| compound | symmetry | case | functional | substitution energy [eV] |
|---|---|---|---|---|
| TiCu9In2 | R-3m | lead-for-indium substitution (PbIn), substitution level 1/8 | PET-MAD-S 1.6 (machine-learned potential) | 0.79 |